DFT results

Calculations on the band of the symmetric C-H stretch of CH2 bonded to C and Si (mixed with the C-H stretch of CH2 bonded to two C; one mode per cell) at the reacting site after the step Si-H* + Si(nPr)(OMe)3 → Si-Si(nPr)(OMe)2* + MeOH on Si(100)-(2×1), with one H on each dimer atom (1.2 nm² cell) with GGA-PBEsol (remark: not checked against measurements; the product may have lower forms; rough, from few k-points) yield an absolute IR intensity A per cell (E ∥ surface, both directions summed) of 11 km/mol. Calculations on the gas-phase dissociative ionization e⁻ + GaCpCl2 → GaCpCl⁺ + Cl + 2 e⁻ with ωB97M-V//ωB97X-D3(BJ) (remark: not checked against measurements) yield an Eth (thermochemical, 0 K) of 10.58 eV. With rev-vdW-DF2 on r2SCAN+rVV10 geometries, we obtain for the reaction Si-O + H2O → Si-OH + H-O of one molecule with one Si-O bond in organosilicate glass (SiCOH) with two methyl groups to three Si (modelled as Si27C18O45H54) (at one 1.62 Å bond picked as typical, with the attacked Si bonded to 3 O and 1 C, and the leaving O to 2 Si at an angle of 150° to the bond) (remark: barely checked against measurements; the glass is a bond-switching model; probably about 0.2 eV too low, to judge by coupled cluster on molecules) a saddle-point energy (isolated molecule + pristine glass taken as zero) of 1.41 eV and a reaction barrier measured from the molecule's most stable state beside the bond of 1.63 eV. With harmonic transition-state theory on optB88-vdW//rev-vdW-DF2, we obtain for the reaction Hf(N(CH3)2)4* → Hf(N(CH3)2)3* + N(CH3)2* on Hf/N-terminated HfN(100) (remark: the same calculation in rev-vdW-DF2 missed its lab check on barriers; the program warned about an electronic state) a log10 k_fwd (s⁻¹) at 200 °C of 6.8, a log10 k_fwd (s⁻¹) at 300 °C of 7.9, a log10 k_fwd (s⁻¹) at 400 °C of 8.7, a log10 of the reverse rate coefficient in s⁻¹ per surface site at 300 °C, for unit coverages of the reacting species of 3.2 and a log10 of the reactive sticking coefficient at 300 °C of 0.0. Calculations on the reaction O-H* + SiMe3(OEt) → O-SiMe3* + EtOH (first ligand exchange) on amorphous SiO2 with 4.1 OH/nm² (lateral cell area of 1.45 nm²) with r2SCAN+rVV10 (remark: this method missed its lab check on barriers; one patch of a glass that a learned potential made) yield a barrier height referenced to the adsorbed state of 1.31 eV, an ETS − E(separated reactants) of 0.27 eV and an energy barrier of the reverse surface reaction, from adsorbed products of 1.41 eV. Calculations on near-interface oxygen vacancy in a-Al2O3/a-In3GaZn2O8 (2.4 Å into the amorphous In3GaZn2O8 from interface 2, total charge +2, reaction: H in the O vacancy + H on a nearby anion → the vacancy + H2) with HSE06 + transition-state theory with a kT/h prefactor (remark: one path at one site in one model; not checked against measurements) yield a lg(kf/s⁻¹), ZPE-corrected, at 125 °C of 0.4, a lg(kf/s⁻¹), ZPE-corrected, at 400 °C of 5.8, a common logarithm of the zero-point-corrected back-reaction rate in s⁻¹ at 125 °C of 8.6 and a common logarithm of the zero-point-corrected back-reaction rate in s⁻¹ at 400 °C of 10.6. With r2SCAN+rVV10//rev-vdW-DF2, we obtain for splitting of chemisorbed SiHI into adsorbed SiI and a hydrogen adatom on Si-terminated Mo3Si(110) (remark: not checked against measurements) a ΔE_rxn (species adsorbed separately) of 0.15 eV. Calculations on a free-standing (112) slab of tetragonal (P42/nmc) ZrO2 with 8 cation layers (3.6 × 3.6 × 5.2 Å cell setting, -3% equibiaxial strain, adsorbate-free) with r2SCAN+rVV10 (remark: the same calculation in HSE06 missed its lab check; it may have no barrier to the lower form; only metastable; the k-mesh can miss a band edge) yield an IE from the bulk valence band edge (two-face mean) of 7.20 eV. Calculations on gaseous Nb(OMe)3⁺ (doublet, cation of: trimethoxoniobium) with ωB97X-D3(BJ) yield a centre-to-ligand Nb–O distance of 1.817 Å and an O–Nb–O interatomic angle of 120 deg. Calculations on an isolated pair of neutral F and K atoms (lowest electronic state found, relative to the separate atoms) with scalar-relativistic MP2 (remark: not checked against measurements) yield an E_int at R = 0.125 Å of 8773.9 eV, an E_int at R = 0.15 Å of 6460.7 eV, an E_int at R = 0.2 Å of 3790.7 eV, an E_int at R = 0.25 Å of 2378.3 eV, an E_int at R = 0.3 Å of 1581.3 eV and an E_int at R = 0.35 Å of 1108.9 eV. With r2SCAN+rVV10, we obtain for an individual O2 molecule on an unsupported, one-atom-thick h-BN membrane perforated by removing one six-atom ring, with each of the 6 rim atoms bonded to one hydrogen atom (physisorbed) (remark: the molecule can also react with the sheet) a O-O bond length in the molecule of 1.224 Å, a maximal single-atom displacement in the host sheet of 0.32 Å and a net spin magnetic moment μs of 2 μ_B. With ωB97X-D3(BJ), we obtain for gaseous GeH2(PH3)⁺ (doublet, cation of: dihydrido(phosphine)germanium) a centre-to-ligand Ge–H distance of 1.528 Å, a R_Ge–P of 2.356 Å, a H–Ge–H interatomic angle of 118 deg and a H–Ge–P interatomic angle of 104 deg.